In6Ga2Te3Se3S2 (space group Cm); PBE0-1/3 (remark: doubtful: it includes the strain energy of another functional's geometry); enthalpy of mixing ΔH_mix from the R3m end members In3GaSe3S and In3GaTe3S 4.176 meV per atom
In6Ga2TeSe5S2 (space group Cm); r²SCAN+D3(BJ) (remark: doubtful: it includes the strain energy of another functional's geometry); enthalpy of mixing ΔH_mix from the R3m end members In3GaSe3S and In3GaTe3S 9.714 meV per atom